First-principles data

Crystal	Space group	System	Method	Remark	Result
scandium telluride Sc5Te8	C2/m	-	r2SCAN	-	volume 30.8 Å³ per atom
ThZrBi	I4/mmm	-	r2SCAN+rVV10	-	magnetic moment per atom 0.00 μB/atom
cobalt silicide CoSi4	I4/mmm	-	PBEsol	-	enthalpy of formation -0.29 eV atom⁻¹
barium silver bismuth antimonide BaAg2BiSb	P4/nmm	-	r2SCAN+rVV10	-	ρ_calc 8.19 g/cm3; formation energy ΔE_cp relative to the most competing phases -1 meV per atom; atomization energy per atom 3.34 eV atom⁻¹; N(E_F) 0.27 per eV per atom
zirconium tantalum carbide Zr4Ta2C5	C2/m	(131)-oriented surface	BEEF-vdW, on RPBE's structures	-	E_ads of CO (BEEF-vdW) -2.23 eV
silver mercury sulfide Ag12HgS6	R-3	-	HSE06	-	calculated direct band gap 1.67 eV; calculated band gap in the presence of spin-orbit coupling 1.59 eV; ρ_calc 6.79 g/cm3; formation energy ΔE_cp relative to the most competing phases 53 meV per atom
olivine-type Ca2Se4Si	-	gap: HSE06, wavelength: 589, thickness: 500	r2SCAN	-	calculated Kane energy E_P of the lowest direct interband transition 0.06 eV
O12P2SScTa	Cc	-	r2SCAN	-	ρ_calc 3.43 g/cm3; formation energy ΔE_cp relative to the most competing phases 17 meV per atom; atomization energy per atom 5.86 eV atom⁻¹
ZrRuAs	P-62m	-	r2SCAN+rVV10	-	rigidity modulus 91 GPa; modulus of elasticity 238 GPa
B2O6Rb3Y	P-3m1	-	an optimally tuned hybrid with spin-orbit coupling	-	calculated band gap 5.98 eV
Ca5MgO6	C2/m	(131) surface	r2SCAN	with the H2O split	H2O adsorption energy at a metal or metalloid cation site -1.25 eV; H2O adsorption energy minus NH3 adsorption energy on a metal/metalloid cation -0.72 eV
As2Cl9Cs3	P-3m1	-	r2SCAN+rVV10	-	bulk modulus K 17 GPa
Nb4S2Se2Ta	C2/m	-	r2SCAN+rVV10	-	enthalpy of formation -0.91 eV atom⁻¹
cubic PbZrO3	Pm-3m	-	HSE06	-	minimum direct CB1–CB2 splitting near the CBM (HSE06, up to 5 eV) 1.93 eV
indium gallium oxide InGa3O6	Cm	neutral vacancy on the oxygen sublattice (V_{O})	r2SCAN	-	M_tot(with vacancy) − M_tot(pristine) 0.00 μB
bismuth copper gallium sulfide Bi8CuGa16S31	P1	-	r2SCAN	-	enthalpy of formation -0.65 eV atom⁻¹